Simulation summary

| Crystal | Space group | System | Theory | Surface formation energy [J m-2] |
|---|---|---|---|---|
| delta-Ti<sub>3</sub>Hg | #221 | (110) facet, a half-occupied layer of TiHg termination above 2 Ti | r²SCAN | 2.07 |
| Sr<sub>2</sub>Mn<sub>3</sub>Sb<sub>2</sub>O<sub>2</sub> | #139 | (114) facet, a half-occupied layer of Mn termination above SrSb | r²SCAN | 0.80 |
| ordered In<sub>0.5</sub>Ga<sub>0.5</sub>O | #166 | (0001) facet, a half-occupied layer of In termination above O | r²SCAN | 0.52 |
| Y2Ti3Si4 | P21/c | (010) surface, ending in half a plane of Ti over Si | r²SCAN | 1.96 |